Crystal	System	Functional	Remark	Result
one-layer-thick 2D WSe$_2$	one impact of a neutral 25 eV Kr atom, perpendicular impact 0.1 Å from the topmost W atom, incidence line passing top-layer Se atoms at 1.84 Å and 1.87 Å, substrate T = 0 K, depth referenced to the highest host atom, negative values above it	r²SCAN molecular dynamics	one trajectory, not a mean	slab KE at t = 1.3 fs 0.00 eV; slab KE at t = 9.8 fs 0.00 eV; slab KE at t = 18.5 fs 0.01 eV; slab KE at t = 27.5 fs 0.13 eV; slab KE at t = 38 fs 1.52 eV; slab KE at t = 40.7 fs 2.35 eV
fluorinated monoclinic HfO2(-111), with 18.3 F per nm², after adding 6.1 HF per nm²	one impact of a neutral 50 eV Ar atom, along the normal, aimed 0.1 Å from the highest Hf atom, closest distance of the line 1.11 Å to F 1.6 Å above the top and 1.72 Å to F 1.2 Å above the top, with the slab at 0 K, depths taken from the host's highest atom, positive beneath, negative above	r²SCAN molecular dynamics	the total energy wasn't well conserved; one trajectory, not a mean	slab KE at t = 0.8 fs 0.00 eV; slab KE at t = 5 fs 0.00 eV; slab KE at t = 9.2 fs 0.03 eV; slab KE at t = 13.6 fs 1.10 eV; slab KE at t = 18.5 fs 9.37 eV; slab KE at t = 25.2 fs 20.13 eV